Calculated properties

When Pd₂Si (palladium silicide) (space group P6̄2m, #189) is calculated with RPBE (remark: not checked against measurements; the crystal distorts easily, so it may depend on the cell), the Schottky defect formation energy per formula unit (defects far apart) is 2.96 eV, the antisite pair formation energy (defects far apart) is 3.21 eV and the Pd Frenkel pair formation energy (defects far apart) is 1.52 eV. We ran PBEsol on RuSi (ruthenium monosilicide) (space group Pm3̄m, #221) (remark: not checked against measurements) and found that its Schottky defect formation energy per formula unit (defects far apart) is 1.68 eV, its antisite pair formation energy (defects far apart) is 7.25 eV, its Ru Frenkel pair formation energy (defects far apart) is 8.96 eV and its Si Frenkel pair formation energy (defects far apart) is 7.24 eV. We ran RPBE on Al₂Ti intermetallic (space group Cmmm, #65) (with the a axis shorter than b) (remark: not checked against measurements) and found that its Schottky defect formation energy per formula unit (defects far apart) is 4.42 eV, its antisite pair formation energy (defects far apart) is 2.13 eV, its Al Frenkel pair formation energy (defects far apart) is 5.18 eV and its Ti Frenkel pair formation energy (defects far apart) is 5.14 eV. When Zr3Al (space group Pm-3m) is calculated with PBEsol (remark: not checked against measurements), the Schottky defect formation energy per formula unit (defects far apart) is 8.73 eV, the antisite pair formation energy (defects far apart) is 1.76 eV and the Al Frenkel pair formation energy (defects far apart) is 6.29 eV. We ran RPBE on Al₄Ca intermetallic (space group I4/mmm, #139) (remark: not checked against measurements) and found that its Schottky defect formation energy per formula unit (defects far apart) is 2.87 eV, its antisite pair formation energy (defects far apart) is 3.29 eV, its Al Frenkel pair formation energy (defects far apart) is 2.32 eV and its Ca Frenkel pair formation energy (defects far apart) is 4.14 eV. We ran RPBE on Al₃Sc (scandium trialuminide) (space group Pm3̄m, #221) (remark: not checked against measurements) and found that its Schottky defect formation energy per formula unit (defects far apart) is 4.32 eV, its antisite pair formation energy (defects far apart) is 3.06 eV, its Al Frenkel pair formation energy (defects far apart) is 3.91 eV and its Sc Frenkel pair formation energy (defects far apart) is 5.06 eV. We ran PBEsol on TiSi2 (space group Fddd) (with a the shortest axis and c the longest) (remark: not checked against measurements) and found that its Schottky defect formation energy per formula unit (defects far apart) is 7.99 eV, its antisite pair formation energy (defects far apart) is 5.35 eV, its Ti Frenkel pair formation energy (defects far apart) is 6.62 eV and its Si Frenkel pair formation energy (defects far apart) is 5.20 eV. When VSi2 (space group P6222) is calculated with RPBE (remark: not checked against measurements), the Schottky defect formation energy per formula unit (defects far apart) is 5.76 eV, the antisite pair formation energy (defects far apart) is 5.12 eV, the V Frenkel pair formation energy (defects far apart) is 7.25 eV and the Si Frenkel pair formation energy (defects far apart) is 6.26 eV.